Simulation summary

Within r²SCAN+rVV10//PBE0-D3(BJ), the gas-phase reaction NbCl4 → NbCl3 + Cl (remark: not checked against measurements) is found to have a ΔrH(298 K) of 417.0 kJ mol⁻¹.

Within r²SCAN+rVV10//PBE0-D3(BJ), the gas-phase reaction Al(CH3O)I2 → AlHI2 + HCHO (remark: not checked against measurements) is found to have a ΔrH(298 K) of 226.1 kJ mol⁻¹.

Within r²SCAN-D4//ωB97X-D3(BJ), the gas-phase ligand exchange Pt(CH3)2(cod) + SiH2Cl2 → Pt(CH3)(cod)Cl + SiH2ClCH3 (cod: 1,5-cyclooctadiene) (remark: not checked against measurements) is found to have a ΔrH(298 K) of -36.1 kJ mol⁻¹.

the gas-phase reaction Al(CH3CH(CH2)CH3)F2 → AlF2 + CH3CH(CH2)CH3 was studied in PBE0-D3(BJ) (remark: not checked against measurements), where its ΔrH(298 K) equals 325.3 kJ mol⁻¹ and its ΔS_rxn (298 K, 1 bar) equals 185 J/(mol K).

the homogeneous gas reaction in which SiH2Cl2 and SiH3N(CH3)2 swap ligands to yield SiHCl2N(CH3)2 and SiH4 was studied in PBE0-D3(BJ)//ωB97X-D3(BJ) (remark: not checked against measurements), where its ΔrH(298 K) equals -33.3 kJ mol⁻¹.

the gas-phase reaction RhCp(chd) + NH3 → Rh(NH2)(chd) + CpH (chd: 1,3-cyclohexadiene) was studied in r²SCAN-D4//PBE0-D3(BJ) (remark: not checked against measurements), where its ΔH_rxn at 298 K equals 189.6 kJ mol⁻¹.

Within optB88-vdW//PBE0-D3(BJ), the gas-phase reaction Al(hfac)Cl2 → Al(hfac)Cl + Cl (hfac: hexafluoroacetylacetonate) (remark: not checked against measurements) is found to have a ΔrH(298 K) of 430.7 kJ mol⁻¹.

the gas-phase reaction Ir(EtCp)(chd) → Ir(chd) + EtCp (chd: 1,3-cyclohexadiene) was studied in RPBE//PBE0-D3(BJ) (remark: not checked against measurements), where its ΔrH(298 K) equals 414.5 kJ mol⁻¹.

Within PW6B95-D3(BJ)//ωB97X-D3(BJ), the insertion channel of the gas-phase SiH2 + SiH2Cl2 reaction leading to SiH2ClSiH2Cl is found to have a ΔrH(298 K) of -223.3 kJ mol⁻¹.

the gas-phase reaction VCl4 + H2O → VCl3(OH) + HCl was studied in ωB97M-V//PBE0-D3(BJ) (remark: not checked against measurements), where its ΔH_rxn at 298 K equals 2.9 kJ mol⁻¹, its reaction Gibbs free energy at 298 K and 1 bar equals -1 kJ mol⁻¹, its reaction Gibbs free energy at 500 K and 1 bar equals -4 kJ mol⁻¹ and its reaction Gibbs free energy at 700 K and 1 bar equals -8 kJ mol⁻¹.

the gas-phase reaction CH3CH(CH3)CH(CH3)CH3 → 2 CH3CHCH3 was studied in r²SCAN-D4//PBE0-D3(BJ) (remark: not checked against measurements), where its ΔrH(298 K) equals 301.0 kJ mol⁻¹.

Within PBE0-D3(BJ)//ωB97X-D3(BJ), the gas-phase oxidative addition RhCl(CO)2 + SiH2Cl2 → Rh(SiH2Cl)Cl2(CO)2 (remark: the same calculation in ωB97M-V missed its lab check on transition metals' reaction enthalpies) is found to have a ΔrH(298 K) of -39.2 kJ mol⁻¹.

the gas-phase reaction Si(NEtMe)(OMe)3 → Si(NHMe)(OMe)3 + C2H4 was studied in CCSD(T)//PBE0-D3(BJ) (remark: not checked against measurements), where its ΔH_rxn at 298 K equals 75.4 kJ mol⁻¹.

Within optB88-vdW//PBE0-D3(BJ), the gas-phase reaction PtO → Pt + O (remark: not checked against measurements; spin-orbit coupling is treated only roughly; a ground state's spin is unsure) is found to have a ΔrH(298 K) of 436.6 kJ mol⁻¹.

Within r²SCAN-D4//ωB97X-D3(BJ), the ligand-exchange reaction MoF6 + Al(N(CH3)2)3 → Mo(N(CH3)2)F5 + Al(N(CH3)2)2F in the gas phase (remark: not checked against measurements) is found to have a ΔrH(298 K) of -112.5 kJ mol⁻¹.

Within PBE0-D3(BJ)//ωB97X-D3(BJ), the gas-phase oxidative addition Ir(C2H4)Cp + H2O → IrH(C2H4)Cp(OH) (remark: the same calculation in ωB97M-V missed its lab check on transition metals' reaction enthalpies) is found to have a ΔrH(298 K) of -76.9 kJ mol⁻¹.